PBEsol, with HSE06's band energies predicts that AlSiCN (space group P3m1) (carriers: electrons) has an electron mobility along the highest-mobility axis (full matrix elements) of 440 cm²/Vs, an electron mobility perpendicular to the c axis in a tetragonal, trigonal or hexagonal crystal of 380 cm²/Vs, an electron mobility along the c axis of 440 cm²/Vs, an electron weighted mobility μw (mobility × DOS mass^(3/2)) of 260 cm²/Vs, an electron transport lifetime τtr of 96 fs and an absolute value of the Seebeck coefficient S at n = 10¹⁸ cm⁻³ (n-type, same model) of 430 μV K⁻¹.

PBEsol, with HSE06's band energies predicts that MgZn2O3 (space group Immm) (carriers: electrons) has an electron mobility along the highest-mobility axis (full matrix elements) of 290 cm²/Vs, an electron weighted mobility μw (mobility × DOS mass^(3/2)) of 40 cm²/Vs, an electron transport lifetime τtr of 45 fs, an absolute value of the Seebeck coefficient S at n = 10¹⁸ cm⁻³ (n-type, same model) of 280 μV K⁻¹, a percentage of n-type resistivity due to acoustic-phonon scattering, rounded to the nearest 5% of 0.00 % and a conduction-band density-of-states mass from the HSE06 band structure of 0.27 m_0.